We ran r2SCAN+rVV10 on RbHgCl₃ [C2/m, #12] and found that its electrons per atom (filled shells, Rb 4p) is 6.0, its band centre from the valence band top (filled shells, Rb 4p) is -8.50 eV, its electrons per atom (filled shells, Hg 5d) is 10, its band centre from the valence band top (filled shells, Hg 5d) is -5.06 eV, its electrons per atom (filled shells, Cl 3p) is 5.6 and its band centre from the valence band top (filled shells, Cl 3p) is -1.19 eV.
We ran r²SCAN on Pb₂B₂O₅ [P1, #1] and found that its electrons per atom (filled shells, Pb 6s) is 1.8, its band centre from the valence band top (filled shells, Pb 6s) is -5.56 eV, its electrons per atom (filled shells, Pb 6p) is 1.0, its band centre from the valence band top (filled shells, Pb 6p) is -2.75 eV, its electrons per atom (filled shells, B 2p) is 1.1 and its band centre from the valence band top (filled shells, B 2p) is -5.59 eV.
We ran r²SCAN on TaMoGaC [P3̄m1, #164] and found that its electrons per atom (filled shells, Ga 4p) is 2.2, its band centre from the Fermi level (filled shells, Ga 4p) is -3.61 eV, its electrons per atom (filled shells, C 2p) is 3.2 and its band centre from the Fermi level (filled shells, C 2p) is -5.59 eV.
When antiperovskite La₃AlC is calculated with r²SCAN, the electrons per atom (filled shells, La 5d) is 2.0, the electrons per atom (filled shells, La 4f) is 0.2, the band centre from the Fermi level (filled shells, La 4f) is -1.13 eV, the electrons per atom (filled shells, Al 3p) is 2.4, the band centre from the Fermi level (filled shells, Al 3p) is -0.78 eV and the electrons per atom (filled shells, C 2p) is 3.1.
We ran r2SCAN+rVV10 on Na2LiGaI4 [P2/m] and found that its electrons per atom (filled shells, Ga 4s) is 2.0, its band centre from the valence band top (filled shells, Ga 4s) is -3.33 eV, its electrons per atom (filled shells, Ga 4p) is 1.1, its electrons per atom (filled shells, I 5p) is 5.5 and its band centre from the valence band top (filled shells, I 5p) is -2.19 eV.
We ran r2SCAN+rVV10 on Cs₂KIrI₆ [Fm3̄m, #225] and found that its electrons per atom (filled shells, Cs 5p) is 6.0, its band centre from the valence band top (filled shells, Cs 5p) is -7.67 eV, its electrons per atom (filled shells, K 3p) is 6.0, its band centre from the valence band top (filled shells, K 3p) is -13.65 eV, its electrons per atom (filled shells, Ir 5d) is 8.0 and its band centre from the valence band top (filled shells, Ir 5d) is -1.99 eV.
When La₂Co₂Cu [Immm, #71] is calculated with r²SCAN, the electrons per atom (filled shells, Cu 3d) is 9.7 and the band centre from the Fermi level (filled shells, Cu 3d) is -3.39 eV.
When BaAg(SeO₄)₂ [P1̄, #2] is calculated with r²SCAN, the electrons per atom (filled shells, O 2p) is 4.9 and the band centre from the valence band top (filled shells, O 2p) is -2.77 eV.
We ran r2SCAN+rVV10 on Cs₃Tl₃PbBr₈ [R3̄m, #166] and found that its electrons per atom (filled shells, Cs 5p) is 6.0, its band centre from the valence band top (filled shells, Cs 5p) is -7.08 eV, its electrons per atom (filled shells, Tl 6s) is 2.0, its band centre from the valence band top (filled shells, Tl 6s) is -3.21 eV, its electrons per atom (filled shells, Tl 6p) is 0.8 and its electrons per atom (filled shells, Pb 6s) is 2.0.
We ran r²SCAN on HfNiPdAl [P6₃mc, #186] and found that its electrons per atom (filled shells, Al 3p) is 2.5 and its band centre from the Fermi level (filled shells, Al 3p) is -3.03 eV.
When Pd₆Zn₃In [P2₁/m, #11] is calculated with r²SCAN, the electrons per atom (filled shells, In 5p) is 2.1 and the band centre from the Fermi level (filled shells, In 5p) is -3.78 eV.
When LaInTeO6 [P-31c] is calculated with r²SCAN, the electrons per atom (filled shells, La 5d) is 1.0, the band centre from the valence band top (filled shells, La 5d) is -2.55 eV, the electrons per atom (filled shells, La 4f) is 0.2, the band centre from the valence band top (filled shells, La 4f) is -1.46 eV, the electrons per atom (filled shells, In 5s) is 0.5 and the band centre from the valence band top (filled shells, In 5s) is -4.58 eV.
When C₁₂H₁₀N₄O₆ [C2/c, #15] is calculated with r2SCAN+rVV10, the electrons per atom (filled shells, N 2p) is 2.1 and the band centre from the valence band top (filled shells, N 2p) is -7.52 eV.
We ran r2SCAN+rVV10 on SnGe2S6 [C2/c] and found that its electrons per atom (filled shells, Sn 5s) is 1.2, its band centre from the valence band top (filled shells, Sn 5s) is -8.12 eV, its electrons per atom (filled shells, Sn 5p) is 1.9, its electrons per atom (filled shells, Ge 4s) is 1.2, its band centre from the valence band top (filled shells, Ge 4s) is -9.99 eV and its electrons per atom (filled shells, Ge 4p) is 2.2.
We ran r2SCAN+rVV10 on CsRbAgP [P2₁/m, #11] and found that its electrons per atom (filled shells, Cs 5p) is 5.9, its band centre from the valence band top (filled shells, Cs 5p) is -9.73 eV, its electrons per atom (filled shells, Rb 4p) is 6.0, its band centre from the valence band top (filled shells, Rb 4p) is -12.22 eV, its electrons per atom (filled shells, Ag 4d) is 9.8 and its band centre from the valence band top (filled shells, Ag 4d) is -4.15 eV.
When Zr2FeZn [P4/mmm] is calculated with r²SCAN, the electrons per atom (filled shells, Zr 4d) is 3.3, the band centre from the Fermi level (filled shells, Zr 4d) is -1.91 eV, the electrons per atom (filled shells, Fe 3d) is 6.9, the band centre from the Fermi level (filled shells, Fe 3d) is -1.77 eV, the electrons per atom (filled shells, Zn 3d) is 9.9 and the band centre from the Fermi level (filled shells, Zn 3d) is -7.22 eV.
We ran r²SCAN on Ca₂CuAl [Amm2, #38] and found that its electrons per atom (filled shells, Cu 3d) is 9.8, its band centre from the Fermi level (filled shells, Cu 3d) is -3.13 eV, its electrons per atom (filled shells, Al 3p) is 3.2 and its band centre from the Fermi level (filled shells, Al 3p) is -1.69 eV.
We ran r2SCAN+rVV10 on Sr₂Ag₂BiSb [P6̄m2, #187] and found that its electrons per atom (filled shells, Ag 4d) is 9.9, its band centre from the Fermi level (filled shells, Ag 4d) is -5.51 eV, its electrons per atom (filled shells, Bi 6s) is 1.8, its band centre from the Fermi level (filled shells, Bi 6s) is -11.48 eV, its electrons per atom (filled shells, Bi 6p) is 4.6 and its band centre from the Fermi level (filled shells, Bi 6p) is -2.62 eV.
When K₂BaGeSe₄ [I4̄2m, #121] is calculated with r2SCAN+rVV10, the electrons per atom (filled shells, Ge 4p) is 2.3, the electrons per atom (filled shells, Se 4p) is 4.9 and the band centre from the valence band top (filled shells, Se 4p) is -1.39 eV.
We ran r2SCAN+rVV10 on Cs₃U₂NpSe₉ [P3̄m1, #164] and found that its electrons per atom (filled shells, Cs 5p) is 6.0, its band centre from the Fermi level (filled shells, Cs 5p) is -7.63 eV, its electrons per atom (filled shells, U 6d) is 2.7, its electrons per atom (filled shells, U 5f) is 2.9, its band centre from the Fermi level (filled shells, U 5f) is -0.91 eV and its electrons per atom (filled shells, Np 6d) is 2.5.
When CaYIr₄ [F4̄3m, #216] is calculated with r²SCAN, the electrons per atom (filled shells, Y 4d) is 2.1, the band centre from the Fermi level (filled shells, Y 4d) is -2.84 eV, the electrons per atom (filled shells, Ir 5d) is 8.0 and the band centre from the Fermi level (filled shells, Ir 5d) is -2.88 eV.
When Pr₂Fe₂O₃Se₂ [I4/mmm, #139] is calculated with r²SCAN, the electrons per atom (filled shells, Se 4p) is 4.9 and the band centre from the valence band top (filled shells, Se 4p) is -3.14 eV.
When TaNbMoMn [F4̄3m, #216] is calculated with r²SCAN, the electrons per atom (filled shells, Mn 3d) is 5.8 and the band centre from the Fermi level (filled shells, Mn 3d) is -1.69 eV.
We ran r²SCAN on BaAu₁₁Ge [C2/m, #12] and found that its electrons per atom (filled shells, Ba 5p) is 6.0, its band centre from the Fermi level (filled shells, Ba 5p) is -13.59 eV, its electrons per atom (filled shells, Au 5d) is 9.8, its band centre from the Fermi level (filled shells, Au 5d) is -4.44 eV, its electrons per atom (filled shells, Ge 4s) is 1.7 and its band centre from the Fermi level (filled shells, Ge 4s) is -9.01 eV.